Calculated properties

PBEsol run on Si: silicon with 1 As and 2 C added, and 2 Si removed, structure 9bf6d0 finished: energy from the start = -0.36 eV